Computed values

Q: What does mBEEF give for C5NbTa3 (Cm) (remark: doubtful: it includes the strain energy of another functional's geometry)?
A: The excess enthalpy over a mechanical mixture of I4/m Ta4C5 and I4/m Nb4C5 is -0.157 meV/atom.